tetragonal PbCdH4 (No. 123), at p = 8 GPa; LDA; N(E) within ~0.2 eV of E_F: 0.156 states/eV per atom
rhombohedral In2Al2Sb3As (No. 160); PET-OMAD-S (machine-learned potential); lowest optical-branch frequency at the BZ center (negative for an imaginary mode): 28.80 cm-1
rhombohedral CaLu2Ni2In7 (No. 166); PBE; enthalpy of formation: -0.2 eV atom⁻¹
A15 trimolybdenum silicide (No. 223); PBE; polycrystalline shear modulus in the Voigt-Reuss-Hill approximation: 129.8 GPa; E_VRH: 331.9 GPa; c11: 465.4 GPa; c12: 140.9 GPa; c44: 111.8 GPa; ν_VRH: 0.278 [observed: Young's modulus = 294.2 GPa (293 K), C11 = 505 GPa (single crystal, nanoindentation), C44 = 130 GPa (single crystal, nanoindentation)]